Crystal & Symmetry & Case & Functional & Remark & Substitution energy [eV] \\
\hline
Mg3Zn5S8 & P3m1 & N substitutional on S (site 5 of 8), 1 out of 24 & HSE & doubtful: it includes the strain energy of another functional's geometry & 4.13 \\